{"compound": "uncovered TiN(100) compared with amorphous HfO2 having an OH density of 6.7 nm⁻²", "system": "initial uptake of MoO2Cl2 after the inhibitor pyridine (100 Pa; a full layer wherever it stays), precursor at 10 Pa", "method": "transition-state theory on rev-vdW-DF2//r2SCAN+rVV10 (no better than guessing on published processes)", "remark": "this method missed its lab check on sticking probabilities; first steps on ideal surfaces, not a film's selectivity; one patch of a glass that a learned potential made; the limits are for a further step that takes 1 s or no time; this approach missed its lab check on selectivity; uptake on TiN(100) is rough", "lower limit of log10 of the uptake rate on TiN(100) over that on HfO2 (250 °C)": -7.7, "lower limit of log10 of the uptake rate on TiN(100) over that on HfO2 (400 °C)": -9.9, "upper limit of log10 of the uptake rate on TiN(100) over that on HfO2 (250 °C)": -5.2, "upper limit of log10 of the uptake rate on TiN(100) over that on HfO2 (400 °C)": -5.0}